With r²SCAN, we obtain for BaCe2O4 in #227 a calculated density of 5.74 g/cc, a formation energy with respect to competing phases of 22 meV atom⁻¹ and a cohesion energy of 6.46 eV per atom.
With rev-vdW-DF2, we obtain for As2SeS in Pc a net magnetization of 0.00 μB/atom.
Calculations on LuInO3 in R-3 with HSE06 yield a net magnetization of 0.00 μB/atom.
With r²SCAN, we obtain for La2Rh4P3 in #119 a net magnetization of 0.00 μB/atom.